Simulation summary

Calculations on cubic PbDy₃C (Pm3̄m, #221) with r2SCAN yield a Dy 5d orbital occupancy per atom of 2.0, a Pb 6s orbital occupancy per atom of 1.5, a lead 6s band centre (filled states only, Fermi level at zero) of -9.23 eV, a Pb 6p orbital occupancy per atom of 3.1, a lead 6p band centre (filled states only, Fermi level at zero) of -2.55 eV and a C 2p orbital occupancy per atom of 3.3.

With r2SCAN, we obtain for tetragonal Ru₂NdSi₂ (I4/mmm, #139) a Nd 5d orbital occupancy per atom of 2.1, a neodymium 5d band centre (filled states only, Fermi level at zero) of -2.70 eV, a Ru 4d orbital occupancy per atom of 7.5, a ruthenium 4d band centre (filled states only, Fermi level at zero) of -2.45 eV, a Si 3p orbital occupancy per atom of 2.7 and a silicon 3p band centre (filled states only, Fermi level at zero) of -3.39 eV.

Calculations on cubic Zn₂AuPd (Fm3̄m, #225) with r2SCAN yield a Pd 4d orbital occupancy per atom of 9.6, a palladium 4d band centre (filled states only, Fermi level at zero) of -3.13 eV, an Au 5d orbital occupancy per atom of 9.8, a gold 5d band centre (filled states only, Fermi level at zero) of -5.27 eV, a Zn 3d orbital occupancy per atom of 10 and a zinc 3d band centre (filled states only, Fermi level at zero) of -7.70 eV.

Calculations on rhombohedral Cu₅Mg (R32, #155) with r2SCAN yield a Cu 3d orbital occupancy per atom of 9.8 and a copper 3d band centre (filled states only, Fermi level at zero) of -3.07 eV.

Calculations on MgPd15Cu4 (P4/mmm) with r2SCAN yield a Pd 4d orbital occupancy per atom of 9.4, a palladium 4d band centre (filled states only, Fermi level at zero) of -2.66 eV, a Cu 3d orbital occupancy per atom of 9.8 and a copper 3d band centre (filled states only, Fermi level at zero) of -2.07 eV.

Calculations on C6H8Cu2I2N2 (P-1) with r2SCAN+rVV10 yield a N 2p orbital occupancy per atom of 3.7, a centroid of the occupied N 2p PDOS (E_VBM = 0) of -6.38 eV, a H 1s orbital occupancy per atom of 0.6, a centroid of the occupied H 1s PDOS (E_VBM = 0) of -7.25 eV, a Cu 3d orbital occupancy per atom of 9.8 and a centroid of the occupied Cu 3d PDOS (E_VBM = 0) of -1.28 eV.

Calculations on monoclinic Ce₂SbS₅Br (P2₁/c, #14) with r2SCAN yield a Ce 5d orbital occupancy per atom of 1.7, a Ce 4f orbital occupancy per atom of 1.2, a centroid of the occupied Ce 4f PDOS (E_VBM = 0) of -0.31 eV, a Sb 5s orbital occupancy per atom of 1.7, a centroid of the occupied Sb 5s PDOS (E_VBM = 0) of -9.14 eV and a Sb 5p orbital occupancy per atom of 2.4.

With r2SCAN, we obtain for orthorhombic In₃IrRh₂ (Cmmm, #65) an In 5p orbital occupancy per atom of 2.0 and an indium 5p band centre (filled states only, Fermi level at zero) of -4.51 eV.

With r2SCAN, we obtain for tetragonal Ni₄SrAs₃ (P4/mmm, #123) a Ni 3d orbital occupancy per atom of 8.9, a nickel 3d band centre (filled states only, Fermi level at zero) of -2.15 eV, an As 4s orbital occupancy per atom of 1.7, an arsenic 4s band centre (filled states only, Fermi level at zero) of -11.94 eV, an As 4p orbital occupancy per atom of 4.0 and an arsenic 4p band centre (filled states only, Fermi level at zero) of -4.19 eV.

Calculations on hexagonal Be₄KSbO₇ (P6₃mc, #186) with r2SCAN yield a K 3p orbital occupancy per atom of 5.9, a centroid of the occupied K 3p PDOS (E_VBM = 0) of -10.56 eV, a Sb 5s orbital occupancy per atom of 0.7, a centroid of the occupied Sb 5s PDOS (E_VBM = 0) of -8.12 eV, a Sb 5p orbital occupancy per atom of 1.2 and a centroid of the occupied Sb 5p PDOS (E_VBM = 0) of -4.70 eV.

With r2SCAN, we obtain for Ba2Pd2In (Fdd2) an In 5p orbital occupancy per atom of 2.7 and an indium 5p band centre (filled states only, Fermi level at zero) of -1.75 eV.

With r2SCAN, we obtain for tetragonal Al₂Cu₂IrNiTi₂ (P4̄m2, #115) a Ti 3d orbital occupancy per atom of 2.9, a titanium 3d band centre (filled states only, Fermi level at zero) of -2.34 eV, a Ni 3d orbital occupancy per atom of 8.8, a nickel 3d band centre (filled states only, Fermi level at zero) of -2.23 eV, an Ir 5d orbital occupancy per atom of 8.1 and an iridium 5d band centre (filled states only, Fermi level at zero) of -3.49 eV.

Calculations on Ta2V3Ge (R-3m) with r2SCAN yield a Ta 5d orbital occupancy per atom of 4.0, a tantalum 5d band centre (filled states only, Fermi level at zero) of -1.76 eV, a V 3d orbital occupancy per atom of 4.0, a vanadium 3d band centre (filled states only, Fermi level at zero) of -1.46 eV, a Ge 4s orbital occupancy per atom of 1.3 and a germanium 4s band centre (filled states only, Fermi level at zero) of -9.67 eV.

With r2SCAN, we obtain for orthorhombic Er₃B₅O₁₂ (Pmna, #53) an Er 5d orbital occupancy per atom of 1.2, a centroid of the occupied Er 5d PDOS (E_VBM = 0) of -3.15 eV, a B 2p orbital occupancy per atom of 1.0, a centroid of the occupied B 2p PDOS (E_VBM = 0) of -5.43 eV, an O 2p orbital occupancy per atom of 4.9 and a centroid of the occupied O 2p PDOS (E_VBM = 0) of -3.09 eV.

Calculations on monoclinic K₂C₃O₅N₄ (P2₁/c, #14) with r2SCAN yield a N 2p orbital occupancy per atom of 2.6 and a centroid of the occupied N 2p PDOS (E_VBM = 0) of -5.73 eV.

With r2SCAN+rVV10, we obtain for C26H26BrN3O3 (P1) a C 2p orbital occupancy per atom of 2.7, a centroid of the occupied C 2p PDOS (E_VBM = 0) of -4.76 eV, a H 1s orbital occupancy per atom of 0.7, a centroid of the occupied H 1s PDOS (E_VBM = 0) of -5.03 eV, an O 2p orbital occupancy per atom of 4.4 and a centroid of the occupied O 2p PDOS (E_VBM = 0) of -3.78 eV.